Simulation summary

With r2SCAN+rVV10, we obtain for the reaction Ru(tmm)(CO)3 → C7H5O3Ru* + H* (by C-H scission, with the H going to the surface's N; Ru(tmm)(CO)3 = tricarbonyl(trimethylenemethane)ruthenium) on bare TiN(100) (1.16 nm² cell) a H-N distance of the bond formed in the reaction, in the product geometry of 1.04 Å. With r2SCAN+rVV10, we obtain for the reaction triazole → C2H2N3* + H* (by N-H scission, opening one of the surface's Si-N bonds; triazole = 1,2,4-triazole) on amorphous Si3N4 with 4.3 NH2 and 4.3 NH per nm² (1.16 nm² cell) (remark: its edge-sharing tetrahedra may be unusually reactive; one patch of a glass that a learned potential made; the slab has a lower form) a H-N distance of the bond formed in the reaction, in the product geometry of 1.01 Å and a N-Si distance of the bond formed in the reaction, in the product geometry of 1.83 Å.